Calculated properties

PtV₂S₆ (C2/m)
functional: rVV10
volume: 18.2 A^3/atom

Sn2Si5C4Ge3 (R3m), at 1 GPa
functional: r2SCAN
volume: 16.5 A^3/atom

BeHg₂ZnTe₄ (R3m)
functional: HSE06
volume: 30.4 A^3/atom

Sc₃Ni₄Zn₂ (C2/m)
functional: PBEsol
volume: 14.3 A^3/atom

Ag₂LaSbTe₃S (Pm)
functional: HSE06
volume: 29.0 A^3/atom

YNb₂Al₄ (I4/mmm)
functional: HSE06
volume: 18.5 A^3/atom

Hf4Co3Au (Pm)
functional: SevenNet-l3i5 (machine-learned potential)
volume: 17.1 A^3/atom

Pt₃O₈ (R3̄), -1% (0001) biaxial strain
functional: PET-OMAD-S (machine-learned potential)
volume: 10.3 A^3/atom